Calculated properties

At the transition-state theory on RPBE//r²SCAN+rVV10 level, the etch step (*N)2(*NH)Si(NH2) + HF(g) + H2O(g) → (*N)(*NH)SiF(NH2) + *NH + H2O(g) (HF breaking the Si-N back bond (to *N), with H2O as the proton's relay) on beta-Si₃N₄ (0001) surface bearing 6.0 NH₂ and 6.0 NH per nm² (1.50 nm² cell) (remark: r2SCAN+rVV10 missed its lab check on barriers) shows a log10 of the rate constant (s⁻¹) from the adsorbed state at 25 °C of -29.4, a log10 of the rate constant (s⁻¹) from the adsorbed state at 250 °C of -11.3 and a log10 of the rate constant (s⁻¹) from the adsorbed state at 600 °C of -1.7.

At the transition-state theory on HSE06-D3(BJ)//r²SCAN+rVV10 level, the reaction SiH3* → SiH2* + H* (further dissociation; following SiH3(NiPr2) → SiH3* + NiPr2*; the grafted Si is bonded to one Ge of the surface) on bare Ge(100), with buckled dimers (p(2×2)) (1.28 nm² cell) (remark: not checked against measurements; a lower path may exist; a spin crossing wasn't calculated; a structure isn't fully relaxed) shows a common logarithm of the reaction rate constant over the barrier (s⁻¹) at T = 100 °C of -5.7, a common logarithm of the reaction rate constant over the barrier (s⁻¹) at T = 200 °C of -1.7, a common logarithm of the reaction rate constant over the barrier (s⁻¹) at T = 300 °C of 0.9 and a common logarithm of the reaction rate constant over the barrier (s⁻¹) at T = 400 °C of 2.8.

At the transition-state theory on rev-vdW-DF2//r²SCAN+rVV10 level, the reaction O-H* + SiI4 → O-SiI3* + HI (first ligand exchange) on hydroxylated α-Al₂O₃(0001), with 15.3 bridging OH per nm² (1.37 nm² cell) (remark: r2SCAN+rVV10 missed its lab check on barriers) shows a log10 of the rate constant (s⁻¹) for reaction from the adsorbed state at 300 °C of 2.6 and a log10 of the rate constant (s⁻¹) for reaction from the adsorbed state at 400 °C of 4.1.

At the transition-state theory on HSE06-D3(BJ)//r²SCAN+rVV10 level, the etch step (*Si)2(*SiH)Si(NH2) + HBr(g) → (*Si)2(*SiH)SiBr + NH3(g) (HBr replacing NH2) on dimerized Si(100)-(2×1) with one NH₂ at the same end of every dimer in the row and one H at the opposite end (1.18 nm² cell) (remark: r2SCAN+rVV10 missed its lab check on barriers; a higher saddle may lie on the way; a lower path may exist; the saddle covers only a later part of the step) shows a log10 of the rate constant in s⁻¹ for reaction from the adsorbed state at 25 °C of 5.1, a log10 of the rate constant in s⁻¹ for reaction from the adsorbed state at 250 °C of 8.8 and a log10 of the rate constant in s⁻¹ for reaction from the adsorbed state at 600 °C of 10.8.

At the transition-state theory on rev-vdW-DF2//r²SCAN+rVV10 level, the reaction O-H* + O-AlBr2* → (O)2AlBr* + HBr (later ligand exchange; following O-H* + AlBr3 → O-AlBr2* + HBr; the grafted Al is bonded to one O and one OH of the surface) on amorphous SiO₂ with 4.1 OH/nm² (1.45 nm² cell) (remark: r2SCAN+rVV10 missed its lab check on barriers; one patch of a glass that a learned potential made; the products lie above the transition state) shows a common logarithm of the reaction rate constant over the barrier (s⁻¹) at T = 100 °C of -2.5, a common logarithm of the reaction rate constant over the barrier (s⁻¹) at T = 200 °C of 0.9, a common logarithm of the reaction rate constant over the barrier (s⁻¹) at T = 300 °C of 3.1 and a common logarithm of the reaction rate constant over the barrier (s⁻¹) at T = 400 °C of 4.7.

According to transition-state theory on RPBE//r²SCAN+rVV10, the reaction OH* + NH3 → NH2* + H2O (surface group's replacement) on hydroxylated wurtzite ZnO(0001), with 5.6 bridging OH per nm² (1.08 nm² cell) (remark: not checked against measurements; the polar slab has an unscreened field; the product isn't quite the equation's; the products lie above the transition state) has a log10 of the rate constant in s⁻¹ from the adsorbed state at 100 °C of 7.6, a log10 of the rate constant in s⁻¹ from the adsorbed state at 200 °C of 8.5, a log10 of the rate constant in s⁻¹ from the adsorbed state at 300 °C of 9.1 and a log10 of the rate constant in s⁻¹ from the adsorbed state at 400 °C of 9.6.

At the transition-state theory on rev-vdW-DF2//r²SCAN+rVV10 level, the reaction F* + H* → HF(g) (recombinative desorption) at an adatom and the nearest rest atom (Ge-F and Sn-H) on otherwise bare Ge(111) (2×2) adatom surface (1.66 nm² cell) (remark: r2SCAN+rVV10 missed its lab check on barriers) shows a common logarithm of the reaction rate constant over the barrier (s⁻¹) at T = 300 °C of 5.2, a common logarithm of the reaction rate constant over the barrier (s⁻¹) at T = 400 °C of 6.4 and a common logarithm of the reaction rate constant over the barrier (s⁻¹) at T = 500 °C of 7.3.

According to transition-state theory on HSE06-D3(BJ)//r²SCAN+rVV10, the reaction Al(CH3)3(g) → Al(CH3)2* + CH3* (dissociative adsorption; Al(CH3)2 goes to the As atom and CH3 to the In atom) at a threefold atom at the trench's edge and the dimer atom that it bears (bare In and bare As) on clean InAs(001)-β2(2×4) (2.96 nm² cell) (remark: r2SCAN+rVV10 missed its lab check on barriers) has a log10 of the rate constant in s⁻¹ from the adsorbed state at 400 °C of 12.2.